formula  case  method  remark  C_Q(¹⁷O) [MHz]  η (EFG)
low-density amorphous InGaZnO4 (4.75 g/cm³)  O atom (neighbours Ga at 1.82 Å (which has 4 O), Zn at 1.86 Å (3 O), Zn at 1.88 Å (3 O); 3.32 Å from the defect) at an O vacancy (charge 0; the missing O was bonded to 1 In, 1 Ga and 1 Zn; nearest metals In at 1.7 Å, Ga at 1.7 Å, Zn at 2.4 Å, Ga at 3.0 Å and Zn at 3.7 Å)  LAK on r2SCAN geometries  such values missed their lab check; a learned potential made the glass  4.76  0.14